DFT results

At the r²SCAN+D3(BJ) level, Hf<sub>La</sub> in triclinic RuLaBa<sub>2</sub>O<sub>6</sub> (P-1, No. 2) (substitution level 1/4) (remark: not the ground state; doubtful: it includes the strain energy of another functional's geometry) shows a substitution energy of -1.29 eV. According to DFT-HSE06, Zr substituting for Nb (3-fold site) in Nb3GaC2 (P63/mmc) (1 in 24) has a density of states within about 0.4 eV of the Fermi level of 0.235 states/eV per atom. According to GAM, V<sub>Bi</sub><sup>0</sup> (5-fold site) in tetragonal Ba<sub>2</sub>GeBi<sub>5</sub> (I4mm, No. 107) (32-atom supercell, referenced to the pure elements) (remark: doubtful: it includes the strain energy of another functional's geometry) has a formation energy of 0.88 eV. At the DFT-r2SCAN level, La<sub>Ti</sub> in monoclinic GaTiF<sub>5</sub> (C2/c, No. 15) (substitution level 1/4) shows a net spin moment of the cell of 1 μB and a largest spin moment on one atom of 0.480 μB. At the DFT (LDA) level, the (11-20) facet of trigonal Al<sub>3</sub>InP<sub>2</sub>Sb<sub>2</sub> (P3m1, No. 156) (thickness t = 4.2 Å) (remark: doubtful: it includes the strain energy of another functional's geometry) shows a surface energy of 0.59 J/m². At the DFT-HSE06 level, tetragonal Ga<sub>2</sub>GeTe (I-42d, No. 122) shows a volume of 26.8 Å³ per atom. According to DFT-PBEsol, Ag<sub>Au</sub> in tetragonal Bi<sub>3</sub>AuCa<sub>4</sub> (P4/mmm, No. 123) (substitution level 1/4) has a substitution energy of 0.83 eV. At the DFT-PBEsol level, the (100) facet of tetragonal InPt<sub>2</sub>Np<sub>2</sub> (P4/mbm, No. 127) (thickness t = 3.8 Å) shows a theoretical band gap of 0.00 eV. According to SevenNet-0+D3(BJ) (machine-learned potential), tetragonal CdZn<sub>4</sub>S<sub>4</sub>Se (I-4, No. 82) has an elastic constant C44 of 34.72 GPa, a highest zone-centre vibration of the computed cell of 290.9 cm⁻¹, an energy of mixing from Cd5S4Se and Zn5S4Se in the I-4 structure of 5.119 meV/atom, a Poisson's ratio (Hill average) of 0.343, a longitudinal speed of sound in a polycrystal of 4.750 km/s and a transverse speed of sound in a polycrystal of 2.321 km/s. According to HSE06+D3(BJ), F<sub>S</sub> (site 7 of 7) in trigonal ReW<sub>3</sub>S<sub>7</sub>Se (P3m1, No. 156) (substitution level 1/21) has a substitution energy of 0.75 eV. According to r²SCAN+D3(BJ), V<sub>Ca</sub><sup>0</sup> in rhombohedral CuCaF<sub>6</sub> (R-3, No. 148) (supercell size: 32 atoms) has a density of states within about 0.4 eV of the Fermi level of 0.309 states/eV per atom, a spin polarisation near the Fermi level of 68.26 %, a net spin moment of the cell of 2 μB and a largest spin moment on one atom of 0.726 μB. At the r²SCAN+D4 level, the (010) facet of monoclinic CdMgSSe (Cm, No. 8) (thickness t = 6.3 Å) shows an ionization energy of 6.25 eV. According to SG4, Zn<sub>Au</sub> in δ-SnAu (P6<sub>3</sub>/mmc, No. 194) (substitution level 1/16) (remark: doubtful: it includes the strain energy of another functional's geometry) has a substitution energy of 0.29 eV. At the DFT-r2SCAN level, Sc<sub>Hf</sub><sup>0</sup> in rhombohedral HfSc<sub>2</sub>MgO<sub>6</sub> (R3, No. 146) (supercell size: 40 atoms) shows a theoretical widest gap near the Fermi level of 5.034 eV and a theoretical gap between filled and empty levels of 0.000 eV. According to DFT-HSE06, the (100) facet of tetragonal Al<sub>4</sub>GaAs<sub>2</sub>Sb<sub>3</sub> (I-4m2, No. 119) (thickness t = 8.4 Å) has a theoretical band gap of 1.29 eV. At the DFT (LDA) level, the (110) facet of orthorhombic SnGe<sub>2</sub>Se<sub>2</sub>Te (Cmc2<sub>1</sub>, No. 36) (thickness t = 11.4 Å) shows an electron affinity of 3.94 eV. At the DFT-r2SCAN level, In<sub>Cd</sub> in rhombohedral Zn<sub>3</sub>Cd<sub>2</sub>O<sub>5</sub> (R-3m, No. 166) (substitution level 1/8) shows a lattice constant a of 3.145 Å, a lattice constant c of 38.80 Å, a mean distance from the doped site to its 6 nearest neighbours of 2.225 Å and a change in volume per atom of 0.902 %. At the BEEF-vdW level, the (100) facet of tetragonal Al<sub>4</sub>Pt<sub>4</sub>Ba (I4/m, No. 87) (thickness t = 8.7 Å) shows a work function of 4.52 eV. At the DFT-PBEsol level, the (11-20) facet of hexagonal PtIrMg<sub>4</sub>Si<sub>2</sub> (P-6m2, No. 187) (thickness t = 8.4 Å) shows a density of states within about 0.2 eV of the Fermi level of 0.306 states/eV per atom. According to OFR2, Sb substituting for Sn (next to 2 Bi, 6 Sc and 4 Sn) in Sc2Sn3Bi (I41/amd) (1 in 12) has a density of states within about 0.4 eV of the Fermi level of 0.457 states/eV per atom. At the HSE06+D3(BJ) level, a freestanding sheet of triclinic AgSb<sub>2</sub>F<sub>12</sub> (silver(II) hexafluoroantimonate) (P-1, No. 2) (2 monolayers) shows a work function of 10.25 eV. At the r²SCAN+SOC level, N<sub>C</sub> in cubic Ru<sub>6</sub>Hf<sub>2</sub>C (Fm-3m, No. 225) (substitution level 1/4) shows a substitution energy of -0.12 eV. At the DFT-PBEsol level, monoclinic GaCs<sub>6</sub>BAs<sub>4</sub> (C2, No. 5) shows an electron effective mass of 0.32 electron masses. According to DFT-r2SCAN, tetragonal Nb<sub>2</sub>TaSi<sub>2</sub> (P4/mbm, No. 127) has a formation energy of -0.69 eV per atom. At the r²SCAN+D4 level, Sb<sub>S</sub> (site 1 of 3) in α′-digallium trisulfide (Cc, No. 9) (substitution level 1/24) shows a theoretical widest gap near the Fermi level of 1.260 eV and a theoretical gap between filled and empty levels of 0.514 eV. Measurements on undoped Ga2S3 (Cc) find a band gap of 3.2 eV. At the HSE06+D3 level, Te<sub>Se</sub> (3-fold site) in monoclinic As<sub>2</sub>SSe<sub>2</sub> (C2/m, No. 12) (substitution level 1/12) shows a theoretical widest gap near the Fermi level of 1.041 eV and a theoretical gap between filled and empty levels of 1.041 eV. When undoped As2SSe2 (amorphous) is measured, the optical gap is 1.62 eV (298 K, photon energy where absorption coefficient is about 8 cm-1, optical transmission). According to DFT-r2SCAN, Zn substituting for As in Sr5BiAs2 (Fmmm) (1 in 8) has a lattice constant a of 11.99 Å, a lattice constant b of 12.38 Å, a lattice constant c of 14.87 Å and a change in volume per atom of 0.167 %. According to MEAM (force field), trigonal Co<sub>5</sub>Fe<sub>3</sub> (P3m1, No. 156) has a bulk modulus of 198 GPa. According to DFT-HSE06, monoclinic Sn<sub>3</sub>Ge<sub>2</sub>Si (Cm, No. 8) has a theoretical smallest direct gap of 0.395 eV. At the DFT-HSE06 level, the (100) facet of tetragonal PtZr<sub>2</sub>Ge<sub>2</sub> (P4/mbm, No. 127) (thickness t = 13.1 Å) (remark: doubtful: it includes the strain energy of another functional's geometry) shows a surface energy of 1.74 J/m². At the DFT-HSE06 level, orthorhombic ScMg<sub>11</sub>B<sub>4</sub>N<sub>12</sub> (Cmmm, No. 65) (dopant pair: middle) shows a theoretical widest gap near the Fermi level of 1.051 eV and a theoretical gap between filled and empty levels of 0.000 eV. At the DFT-HSE06 level, Y<sub>Mg</sub><sup>0</sup> in orthorhombic Y<sub>2</sub>MgO<sub>4</sub> (Imma, No. 74) (supercell size: 28 atoms) shows a theoretical widest gap near the Fermi level of 4.984 eV and a theoretical gap between filled and empty levels of 0.000 eV.